When Al35 As36 Cu1 in P$\bar{3}$m1 is calculated with GGA-PBEsol, the D$_{calc}$ is 4.76 g/cc, the decomposition energy ΔE$_d$ (compound minus competing phases) is 177 meV atom⁻¹ and the total DOS at the Fermi energy is 0.26 per eV per atom. When the (103) surface of Hf2Ge in I4/mcm is calculated with r2SCAN+rVV10, the E$_{surf}$ is 2.53 J m⁻². We ran r²SCAN on Cu1 F48 Ru8 Sr7 in P1 (remark: the magnetic order is undecided) and found that its net magnetization is 0.08 μB/atom. When O3 Ti1 V1 in R3c is calculated with HSE06 (on a learned potential's structures, which DFT didn't relax again where its forces were small, with any size correction from that potential's own relaxations, and in HSE06's lattice), the O vacancy migration barrier along the lowest-energy path (HSE06) is 1.00 eV. We ran GGA-PBEsol on Pb1 Sc1 Ti2 in Cmcm and found that its net magnetization is 0.00 μB/atom. We ran r²SCAN on an Ag2 Ba1 Hg2 O4(100) slab in P4/nbm and found that its E$_{surf}$ is 0.47 J m⁻². We ran r²SCAN on the (131) surface of VW in Cmmm and found that its WF is 4.12 eV. When Sb1 Se3 Y1 in R3m is calculated with r2SCAN+D4, the ΔE$_f$ is -1.19 eV atom⁻¹.